Calculated properties

DFT-r2SCAN run on Al2CePt5 in I4/mmm finished: V/N = 16 Å3/atom
DFT-r2SCAN run on Ca2LaTi2N5 in I4/mmm finished: heat of formation = -1.6 eV/atom
DFT-r2SCAN run on AuYb2 in Pnma finished: magnetic moment = 0.0 μ_B/atom
DFT-r2SCAN run on BeMn3 in Pm-3n finished: V/N = 12 Å3/atom
DFT-r2SCAN run on LuPSeZn in P3m1 finished: heat of formation = -1.3 eV/atom
a learned potential, on a structure that the potential relaxed and DFT didn't run on Cs3Mo2S5 in P3m1 finished: mean atomic volume of the structure optimised with a machine-learned potential and not with DFT = 33.59 Å3/atom, formation energy from a machine-learning potential on its own relaxed structure without DFT relaxation = -0.968 eV/atom, MLIP energy above competing phases (MLIP-relaxed structure, no DFT relaxation) = 126 meV per atom
DFT-HSE06 run on SbSBr in P3m1 finished: computed band-gap energy = 1.8 eV; vs measured: SbSBr (Pnma): optical gap = 2.2 eV (approximate, light absorption)
DFT-PBE run on LiMg2Tl in Fm-3m finished: heat of formation = -0.1 eV/atom